With r2SCAN+rVV10, we obtain for a surface Si atom (bonded to 3 O, and to O of the adsorbate; 1.6 Å below the adsorbate-free surface's top heavy atom) beside reacted Hf(OMe)4 (split into C3H9HfO3 (on O and Si) and CH3O (on Si)) on dehydrated a-SiO₂ surface carrying free OH groups (1.4 per nm²) alongside strained, exposed Si atoms (coverage 0.69 per nm²) (remark: one small patch, and a learned potential made the glass; the surface is metastable, as it has a lower form; other products may be lower) a smallest bond length d(Si–O) of 1.63 Å, a maximum bond distance r_max(Si–O) of 1.66 Å and a Si–O(ads) bond length of 1.67 Å.
With r2SCAN+rVV10, we obtain for a Si atom (bonded to 4 O, and to Ru of the surface) of intact adsorbed Si(OEt)4 on pristine RuAl(110) (coverage 1.00 per nm²) (remark: at best metastable, as a reacted form is lower) a smallest bond length d(Si–O) of 1.66 Å, a maximum bond distance r_max(Si–O) of 1.91 Å, a distance from adsorbate Si to the bonded surface Ru atom of 2.40 Å and a height above the topmost non-hydrogen atom of the adsorbate-free surface of 2.0 Å.
With r2SCAN+rVV10, we obtain for a Si atom (in C5H13O2Si; bonded to 2 O and C, and to N of the surface) of the adsorbed product of the step N-H* + Si(nPr)(OMe)3 → N-Si(nPr)(OMe)2* + MeOH on NH₂/NH-terminated β-Si₃N₄(0001) with 6.0 NH₂ nm⁻² and 6.0 NH nm⁻² (coverage 0.67 per nm²) (remark: the product may have lower forms) a smallest bond length d(Si–O) of 1.64 Å, a maximum bond distance r_max(Si–O) of 1.66 Å, a silicon–carbon bond length of 1.86 Å, a distance from adsorbate Si to the bonded surface N atom of 1.70 Å and a height above the topmost non-hydrogen atom of the adsorbate-free surface of 1.7 Å.